Computed values

defect chalcopyrite zinc aluminum selenide by PET-OMAD-S (machine-learned potential) -> GH 26.73 GPa, Hill Young's modulus EH 65.95 GPa, elastic stiffness constant C11 61.18 GPa, elastic stiffness constant C12 27.73 GPa, elastic stiffness constant C13 31.49 GPa, elastic stiffness constant C33 68.96 GPa
B2 ScIr (Pm-3m) by PET-OMAD-S (machine-learned potential) -> GH 64.03 GPa, Hill Young's modulus EH 170.0 GPa, elastic stiffness constant C11 218.1 GPa, elastic stiffness constant C12 137.0 GPa, elastic stiffness constant C44 86.97 GPa, Hill-averaged Poisson ratio 0.327